monoclinic FeTi5N6 (C2/m), neutral antisite Fe on the Ti sublattice (site 3 of 3), periodic cell with 36 atoms
functional: DFT-r2SCAN
remark: not the ground state
density of states N(E) averaged over approximately E_F ± 0.4 eV: 0.388 states/eV per atom
spin polarization ratio near the Fermi energy: -20.44 %
total spin magnetic moment of the cell: 15.53 μ_B
highest spin magnetic moment among all atomic sites: 3.434 μ_B

tetragonal Al4GaAg3Ba2 (P-4m2)
functional: r2SCAN+SOC
density of states N(E) averaged over approximately E_F ± 0.4 eV: 0.531 states/eV per atom

Sc4RuZnGa2 (R-3m), Au substituting for Ru, 1 in 4
functional: MS1
density of states N(E) averaged over approximately E_F ± 0.4 eV: 0.462 states/eV per atom

orthorhombic NiCuAg6La4 (Fmm2)
functional: LAK
density of states N(E) averaged over approximately E_F ± 0.4 eV: 0.691 states/eV per atom

trigonal GaBaP2O8 (P-3)
functional: DFT-r2SCAN
density of states N(E) averaged over approximately E_F ± 0.4 eV: 0.649 states/eV per atom

hexagonal Au3Yb7 (P6_3mc), Yb-site Y (site 1 of 3), substitution level 1/28
functional: DFT-r2SCAN
remark: doubtful: two programs disagree under PBEsol
density of states N(E) averaged over approximately E_F ± 0.4 eV: 6.131 states/eV per atom

Ti6Ge2Si (P31m)
functional: DFT (LDA)
density of states N(E) averaged over approximately E_F ± 0.4 eV: 0.763 states/eV per atom

V6WGe (Pm-3), Zr substituting for W, 1 in 4
functional: r2SCAN+rVV10
density of states N(E) averaged over approximately E_F ± 0.4 eV: 0.896 states/eV per atom

cubic Al7Au (Fm-3m), Al-site In (next to 12 Al), substitution level 1/56
functional: optB88-vdW
remark: doubtful
density of states N(E) averaged over approximately E_F ± 0.4 eV: 0.377 states/eV per atom

trigonal W2Nb2CN3 (P3m1)
functional: DFT (LDA)
density of states N(E) averaged over approximately E_F ± 0.4 eV: 0.270 states/eV per atom

Ca2N (R-3m), P substituting for N, 1 in 16
functional: DFT-r2SCAN
density of states N(E) averaged over approximately E_F ± 0.4 eV: 0.281 states/eV per atom

HfZrTiSe6 (Cm)
functional: rev-vdW-DF2
density of states N(E) averaged over approximately E_F ± 0.4 eV: 0.248 states/eV per atom
energy relative to the composition-weighted average of Zr2TiSe6 and Hf2TiSe6 in their C2/m forms: 0.173 meV per atom